Mg3Cu4CdP4 (magnesium copper cadmium phosphide) in Pm, No. 6 / HSEsol / calculated VBM–CBM gap: 0.1 eV
Ga5FeY17GdO36 in Cm, No. 8 / HSE / calculated VBM–CBM gap: 4.6 eV
SrBaGeO4 in P212121, No. 19 / GGA-PBEsol / calculated VBM–CBM gap: 4.0 eV
GdFe15InSi15O48 in P1 / HSEsol / calculated VBM–CBM gap: 2.9 eV